Simulation summary

Calculations on Hf1 O6 Sr2 Ti1 in No. 25 with DFT (PBEsol) yield a volume of 13.0 Å³/atom. Calculations on Al4 Co1 Ni2 Ru1 in No. 166 (+1.6% biaxial strain in the (0001) plane, other dimensions held) with DFT (PBE) yield a density of states within about 0.2 eV of the Fermi level of 0.457 states/eV per atom, a spin polarisation near the Fermi level of 10.34 %, a largest spin moment on one atom of 0.819 μB, an energy relative to the unstrained cell of 7.568 meV/atom and a mean in-plane stress, positive in tension of 6.145 GPa. With r2SCAN meta-GGA, we obtain for AgRu3 in Pm-3m (remark: doubtful; without LO-TO splitting) a highest zone-center phonon frequency of 222 cm-1. Calculations on C1 Ge3 Pb4 in No. 38 with MACE-MPA-0 (machine-learned potential) yield a lowest optical phonon at the zone centre (negative if imaginary) of 28.93 cm⁻¹.